Simulation summary

| compound | symmetry | system | theory | remark | isotropic hyperfine parameter a for ²⁷Al [MHz] | b(²⁷Al) = (A∥ − A_iso)/2 [MHz] |
|---|---|---|---|---|---|---|
| wurtzite AlN | P63mc | Ca on Al's site next to Ti on Al's site, charge -1, spin 1/2, about Cs symmetry, nucleus: Al with 4 N at 1.86 to 1.90 Å, 3.15 Å from the atom with the most spin, mean of 2 alike | r2SCAN on HSE06 geometries | the isotropic part lacks core polarization | 16.2 | 1.08 |
| alpha-aluminum oxide | R3̄c | zirconium–germanium complex (Zr_Al–Ge_Al), charge -1, spin 1/2, about C3 symmetry, nucleus: Al with 6 O at 1.79 to 1.99 Å, 2.99 Å from the atom with the most spin, mean of 3 alike | PBEsol on HSE06 geometries | the isotropic part lacks core polarization | 6.87 | 0.42 |